Computed values

formula  space group  theory  computed band gap E<sub>g</sub> [eV]
monoclinic Cd<sub>2</sub>Zn<sub>2</sub>Se<sub>3</sub>Te  C2  HSE  1.72
monoclinic C<sub>8</sub>H<sub>6</sub>S<sub>2</sub>  P2<sub>1</sub>/c  HSE06+D3  3.50